At the HSE06 level, a tungsten substitutional on silicon (W_Si) in amorphous Si–O (33.3 at.% Si and 66.7 at.% O) (remark: this method failed its lab check; a learned potential made the glass; HSE06 spreads holes too much in silica) shows a site-to-site standard deviation of the ε(+2/+1) transition level relative to the valence band maximum of 0.12 eV, a site-to-site standard deviation of the ε(+1/0) transition level relative to the valence band maximum of 0.33 eV and a site-to-site standard deviation of the ε(0/-1) transition level relative to the valence band maximum of 0.46 eV.